DFT results

Crystal, Symmetry, Case, Method, Remark, Result
CdTe, F-43m, "in tension along [221], other stresses relaxed", DFT (r2SCAN), on a k-mesh that may miss the band edges, theoretical bandgap under a tensile strain of 12.5% 0.82 eV; theoretical bandgap under a tensile strain of 15% 0.79 eV; theoretical bandgap under a tensile strain of 17.5% 0.76 eV; theoretical bandgap under a tensile strain of 20% 0.75 eV; theoretical bandgap under a tensile strain of 22.5% 0.66 eV; theoretical bandgap under a tensile strain of 25% 0.38 eV
silicon(IV) oxide (SiO2), P4_12_12, "α-cristobalite structure, in tension along [110], other stresses relaxed", HSE06 on r²SCAN geometries, the structure may change to another form before the highest stress; past the first instability in r2SCAN; on a coarse k-mesh that may miss the band edges, Eg at the highest stress reached with r2SCAN 1.23 eV
Al2O3, R-3c, "cleavage through a sheet of Sc on Al sites in the (01-12) plane, corundum-type structure, 2.05 Sc per nm² or 1 per 2 primitive cells of the plane, neutral cell, cut between atomic planes 1.35 Å apart, with O outermost on both sides", DFT (r2SCAN), on a k-mesh that may miss the band edges, theoretical band-gap energy at an unrelaxed cleavage opening of 0.25 Å 5.98 eV; theoretical band-gap energy at an unrelaxed cleavage opening of 0.4 Å 5.74 eV; theoretical band-gap energy at an unrelaxed cleavage opening of 0.45 Å 5.66 eV; theoretical band-gap energy at an unrelaxed cleavage opening of 0.65 Å 5.37 eV; theoretical band-gap energy at an unrelaxed cleavage opening of 0.9 Å 4.72 eV; theoretical band-gap energy at an unrelaxed cleavage opening of 1.4 Å 3.77 eV
cadmium monosulfide (CdS), P6_3mc, "wurtzite structure, in shear on (10-10) along [-12-10], other stresses relaxed", HSE06 on r²SCAN geometries, on a coarse k-mesh that may miss the band edges, Eg at the highest stress reached with r2SCAN 1.88 eV